crystal  space group  system  method  WF [eV]
TiNbGe$_2$Si$_2$ (100)  C2  6.4 Å slab  PBEsol  4.3
SrPd$_2$In (11-20)  R-3m  11.5 Å slab  r2SCAN  3.6
IrNi$_3$ (110)  P4/mmm  11.0 Å slab  r2SCAN+rVV10  5.2
WCr4  I4/m  (110) surface, 9.2 Å film  vdW-DF-C09  3.6